| Formula | Space group | System | Theory | Result |
|---|---|---|---|---|
| clausthalite (lead selenide) | - | (001) surface, film thickness 15.3 Å | GGA-PBE | surface formation energy 0.2 J m-2 |
| monoclinic ZrSSe | #12 | two-dimensional crystal, 2-layer-thick film | HSE06@PBE | ionization potential 6.4 eV |